Simulation summary

hexagonal LaCuO2 in P6_3/mmc
functional: r²SCAN
E_form: -2.55 eV/atom

SrZn2InGa in I4mm
functional: GGA-PBEsol
E_form: -0.32 eV/atom

Cu2PbSe2Te in Imm2
functional: optB88-vdW
E_form: -0.19 eV/atom

monoclinic PtGeS2Se in C2/m
functional: r2SCAN+rVV10
E_form: -0.45 eV/atom

Ca2SrTi2O7 in I4/mmm
functional: BEEF-vdW
E_form: -3.18 eV/atom

tetragonal ScSi2TaO8 in I-4
functional: LDA
remark: doubtful: it includes the strain energy of another functional's geometry
E_form: -3.34 eV/atom

hexagonal HfSi2 in P6_222
functional: r²SCAN
E_form: -0.46 eV/atom

cubic La7In in Fm-3m
functional: LAK
remark: doubtful: it includes the strain energy of another functional's geometry
E_form: -0.09 eV/atom

rhombohedral PbSn4Te5 in R-3m
functional: GGA-PBEsol
E_form: -0.31 eV/atom

monoclinic InGa2TeSSe in Cm
functional: MACE-MPA-0+D3(BJ) (machine-learned potential)
E_form: -0.45 eV/atom

tetragonal ordered K0.5Li0.5InSe2 in I-4
functional: MS2
remark: doubtful: it includes the strain energy of another functional's geometry
E_form: -0.87 eV/atom

tetragonal Ga6P2As3Sb in P-4m2
functional: LDA
E_form: -0.30 eV/atom

PbGe2S2Se in Cmc21
functional: LDA
remark: doubtful: it includes the strain energy of another functional's geometry
E_form: -0.30 eV/atom

Al4AsSb3 in P3m1
functional: LDA
E_form: -0.24 eV/atom

orthorhombic ordered Hf0.25Zr0.75AuAl in Imm2
functional: GGA-PBEsol
remark: doubtful: it relaxed to a cell whose proportions differ from the given one's by over 8%
E_form: -0.64 eV/atom

orthorhombic TiTaGe in Pmmn
functional: optB88-vdW
remark: doubtful: it includes the strain energy of another functional's geometry
E_form: -0.37 eV/atom

Sr2Ru4Si2AsP in Amm2
functional: r²SCAN
E_form: -0.84 eV/atom

HfSnTiSe6 in Cm
functional: OFR2
remark: doubtful: it includes the strain energy of another functional's geometry
E_form: -0.98 eV/atom

tetragonal Cs5AuO2Se in P4/mmm
functional: HSE
remark: doubtful: it includes the strain energy of another functional's geometry
E_form: -1.04 eV/atom

tetragonal Sc4AuZn3 in P4/mmm
functional: BEEF-vdW
remark: doubtful: it includes the strain energy of another functional's geometry
E_form: -0.46 eV/atom

trigonal CaMg2P2 in P-3m1
functional: PBEsol+D3(BJ)
remark: doubtful: it includes the strain energy of another functional's geometry
E_form: -0.99 eV/atom

CsRb2KH4 in Cmmm
functional: LDA
E_form: -0.14 eV/atom

rhombohedral AgYSSe in R3m
functional: LDA
E_form: -1.36 eV/atom

MgZn3Si2S8 in R-3m
functional: r²SCAN
E_form: -0.80 eV/atom